Simulation summary

[WC] LaMnSi (space group P4/nmm): total magnetic moment per atom = 0.59 μB/atom [observed: saturation moment per atom = 0.08 μB (PbFCl type)]
[PBEsol+SOC] RbCeS2 (space group R-3m): total magnetic moment per atom = 0.24 μB/atom
[HISS] NiPt5Fe2 (space group I4/mmm): total magnetic moment per atom = 1.28 μB/atom
[MS1] L12 VNi3: total magnetic moment per atom = 0.27 μB/atom
[vdW-DF-cx] monoclinic wolframite-type CuWO4 (space group P2/c), under biaxial strain of +3% in the (010) plane (remark: not the ground state; doubtful: the run may have ended in a false, metastable or unconverged electronic or spin state): total magnetic moment per atom = 0.00 μB/atom
[r2SCAN meta-GGA] Ba2NiSeO6 (space group Fm-3m) (remark: not the ground state): total magnetic moment per atom = 0.20 μB/atom
[r2SCAN-L] RuTeF (space group P3m1): total magnetic moment per atom = 0.33 μB/atom
[LAK] LiFeF6 (space group R-3): total magnetic moment per atom = 0.38 μB/atom
[mBEEF] Mn2Fe4Al3Sn3 (space group Imm2): total magnetic moment per atom = 1.09 μB/atom
[LDA+U] CaMnS2O8 (space group C2/m): total magnetic moment per atom = 0.42 μB/atom
[AM05] Ag2NiGeS4 (space group I-4): total magnetic moment per atom = 0.23 μB/atom
[HSE06 hybrid DFT] NdCoSi3 (space group I4mm): total magnetic moment per atom = 0.68 μB/atom
[GGA-PBEsol] Ni2SiO4 (space group Fd-3m), +1.6% biaxial strain in the (110) plane: total magnetic moment per atom = 0.57 μB/atom
[WC] FeBe3 (space group P4/mmm), +0.8% [110] uniaxial strain (remark: not the ground state): total magnetic moment per atom = 0.00 μB/atom
[r2SCAN+rVV10] Ca4CoCuAg2N2 (space group I4/mmm), lattice fixed to that of Sr4CoCuAg2N2: total magnetic moment per atom = 0.13 μB/atom
[N12] TaMnTe4 (space group P2/m): total magnetic moment per atom = 0.55 μB/atom